Within GGA-PBEsol, Nb2LiO4 (space group Pnnm) is found to have a DOS near EF (about ±0.4 eV) of 0.494 states/eV per atom.
Neutral V_Mo (next to 2 Ag, 1 Al, 10 Mo and 1 Pt) in AlAg2PtMo12 (space group P2/m) (32-atom supercell) was studied in r²SCAN, where its DOS near EF (about ±0.4 eV) equals 0.766 states/eV per atom.